Simulation summary

TaReS2Se2 [P-6m2]
functional: PET-OMat-S (machine-learned potential)
remark: doubtful: it includes the strain energy of another functional's geometry
formation energy from the elements: -0.50 eV atom⁻¹

orthorhombic tantalum niobium oxide (TaNbO4) [Cmmm]
functional: DFT-PBEsol
formation energy from the elements: -2.63 eV atom⁻¹